Calculated properties

Q: What does DFT (r2SCAN) give for an In atom (bonded to 5 O; 3.90 Å from the defect) at an O vacancy (charge 0; the missing O was bonded to 1 Ga and 2 Zn; nearest metals Zn at 1.4 Å, Zn at 1.6 Å, Ga at 1.6 Å, Zn at 3.5 Å and Ga at 3.6 Å) in InGaZnO4 in a low-density amorphous state at 5.24 g/cm³ (remark: such values missed their lab check, which had only other elements; a learned potential made the glass)?
A: The C_Q(¹¹⁵In) is -197 MHz and the asymmetry parameter of the nuclear quadrupole interaction is 0.55.